A two-dimensional (2D) nanosheet of monoclinic HfPt2S2Se4 in #12 (1 layer) was studied in HSE06+D3, where its computed band gap equals 1.67 eV.
Within HSE12s, the (11-20) surface of NiCu5 in P-3m1 (6.3 Å film) is found to have a computed band gap of 0.00 eV.
half-Heusler ScRhTe was studied in HSE06, where its computed band gap equals 1.05 eV.
Within TM, the (100) surface of tetragonal Hg2ZnTe3 in #119 (11.2 Å film) is found to have a computed band gap of 0.81 eV.
Within HSE12, MgNi4P2 in R-3m is found to have a computed band gap of 0.00 eV.
Within HSE03, the (100) surface of tetragonal Cu8In in #139 (15.5 Å film) is found to have a computed band gap of 0.00 eV.
A slab model of the (100) surface of Fe3Ir8 (about 8 Å thick ({510} on the underlying cubic axes)) was studied in r2SCAN, where its computed band gap equals 0.00 eV.
Within r2SCAN, the (010) surface of Au3Sn2Bi in P21/m (6.3 Å film) is found to have a computed band gap of 0.00 eV.
orthorhombic ordered PbS0.75Te0.25 in #69 was studied in PBEsol (remark: doubtful: the gap is so narrow that the bands may be crossed or inverted), where its computed band gap equals 0.02 eV.
tetragonal Co3Cu in #123 was studied in PBEsol+DMFT, where its computed band gap equals 0.00 eV.
A two-dimensional (2D) nanosheet of rhombohedral Li2OsCl6 in #148 (2 layers) was studied in HSE06 (remark: doubtful), where its computed band gap equals 1.34 eV.
A slab model of the (001) surface of Pd4Au5 (about 12 Å thick ({100} on the underlying cubic axes), with Cu for the outermost Au) was studied in HSE06, where its computed band gap equals 0.00 eV.